Calculated properties

VCoFe (P4/nmm); LAK (remark: doubtful); net magnetization 0.94 Bohr magnetons per atom
barium molybdate (I4$_{1}$/a), P = 16 GPa; SCAN; calculated E$_{g}$ (direct) 4.327 eV; vs observed: BaMoO4 (scheelite, I41/a) at ambient pressure: optical gap 4.3 eV (powder, solid-state synthesis at 900 C, crystallite size 154 nm, UV-Vis absorption)